Within r2SCAN+rVV10, the (101) surface of Sc4MgIn3 (I4/mmm) is found to have a surface energy of 1.28 J/m2.

an YCoGa₃Ge(010) slab (Cmcm, No. 63) (NSP calculation) was studied in r2SCAN, where its surface energy equals 1.16 J/m2.